Simulation summary

crystal & space group & theory & p-type doping limit above the VBM [eV] & n-type Fermi-level limit below E$_{C}$ [eV] \\
\hline
InI & Cmcm & the study of doping limits (r2SCAN+rVV10, against HSE06's band edges) & 0.08 & 0.57 \\
TiIn$_{3}$Se$_{3}$S$_{2}$ & P$\bar{3}$ & the study of doping limits (r2SCAN+rVV10, against HSE06's band edges) & 0.60 & -2.36 \\